Zr<sub>2</sub>TiSn (space group P4/mmm) by DFT (PBEsol) (remark: doubtful: the cell and its end members may not have kept one structure) -> ΔH<sub>mix</sub> relative to Ti<sub>3</sub>Sn (Pm-3m) and Zr<sub>3</sub>Sn (Pm-3m) 15.63 meV per atom
ordered GaTe<sub>0.25</sub>Se<sub>0.5</sub>S<sub>0.25</sub> (space group Pm) by HSE06+D3(BJ) -> calculated energy gap 1.44 eV